Computed values

| Formula | Space group | Case | Method | Remark | Work function Φ [eV] |
|---|---|---|---|---|---|
| CoPtNi3 | R3m | (11-20) facet, 5.1 Å film | HSE06 hybrid DFT | doubtful | 4.4 |
| SrAuZn2Sn | I4mm | (100) facet, 4.4 Å film | DFT (PBEsol) | - | 3.4 |
| ZrRhGe | Pnma | (010) facet, 6.0 Å film | vdW-DF2 | doubtful: the cells may differ in a second way, such as a distortion that only some of them made, so their differences needn't come from the stated change | 4.1 |
| CoPtCu | I4mm | (100) facet, 4.0 Å film | DFT (PBEsol) | - | 4.9 |
| V5Al3 | I4/mmm | (100) facet, 5.5 Å film | r2SCAN+D3(BJ)-ATM | - | 4.5 |
| L12 TiIr3 | - | (111) facet, 4.4 Å film | r2SCAN meta-GGA | - | 4.8 |
| GdPtSi | - | (110) thin film, about 7 Å thick, with Au for the outermost Pt | HSE06 hybrid DFT | - | 3.9 |
| InSnBi | P3m1 | (11-20) surface, 8.5 Å film | TM | - | 4.1 |
| AuInSn | F-43m | (110) facet, 7.0 Å film | DFT-LDA | - | 4.4 |
| LaYCo2 | Amm2 | (010) facet, 6.0 Å film | WC | - | 2.5 |
| MgPt4Pd4 | I4/mmm | (110) surface, 11.8 Å film | r2SCAN meta-GGA | - | 5.4 |
| BaPt2InSn | P2_1/m | (010) facet, 4.7 Å film | WC | - | 2.6 |
| SrRhZn | P4/nmm | (100) facet, 11.2 Å film | r2SCAN meta-GGA | - | 2.9 |
| VW2CN2 | P-6m2 | (11-20) facet, 4.3 Å film | r2SCAN meta-GGA | - | 4.3 |
| In2Te | Cmcm | (010) facet, 12.9 Å film | MS0 | - | 4.4 |
| Ba2IrO4 | I4/mmm | (100) facet, 10.0 Å film | HSE06 hybrid DFT | - | 3.5 |
| LaZnSi | P-6m2 | (11-20) facet, 4.2 Å film | DFT (PBEsol) | - | 3.5 |
| AgBrCl | - | neutral vacancy on the Ag sublattice (VAg) in a sheet, 36-atom cell | HSEsol | doubtful: the run may have ended in a false, metastable or unconverged electronic or spin state | 7.0 |
| YSc2S3 | P-3m1 | (10-10) facet, 6.4 Å film | DFT (PBEsol) | - | 3.8 |
| TaWReS6 | - | As-for-S substitution (AsS) (next to 1 Re and 2 W) in a sheet, 1 in 30 | DFT (PBEsol) | - | 5.7 |
| Nb3Ni5Sb5 | C2 | (100) facet, 4.6 Å film | HISS+SOC | - | 4.6 |
| Ba7Sr4Ca | P-3m1 | (10-10) surface, 5.8 Å film | DFT (PBEsol) | - | 2.5 |
| BaCaCuO3 | C2/m | (100) facet, 6.2 Å film | DFT (PBEsol) | doubtful | 2.0 |
| NbPd4 | I4/m | (100) surface, 15.6 Å film | r2SCAN+rVV10 | - | 4.5 |
| VOBr2 | Immm | 2D slab, 2 layers | DFT-LDA | doubtful | 5.8 |
| TaNb2CrN2 | P4/nmm | (100) facet, 6.1 Å film | DFT (PBEsol) | - | 3.8 |
| half-Heusler ThRhSb | - | (110) facet, 7.0 Å film | r2SCAN meta-GGA | - | 3.4 |
| La2Pd6B | P-3m1 | (0001) surface, 21.2 Å film | HSE06 hybrid DFT | - | 3.8 |
| PdSn | P6_3/mmc | (10-10) facet, 7.1 Å film | HISS | - | 4.4 |
| BaCuGa2 | Cmcm | (001) facet, 10.6 Å film | HSE06 hybrid DFT | - | 2.9 |
| Mn4Co3Ni | I4/mmm | (100) facet, 4.0 Å film | r2SCAN meta-GGA | - | 4.4 |
| Nb8In | I4/mmm | (110) surface, 6.9 Å film | r2SCAN+rVV10 | - | 4.6 |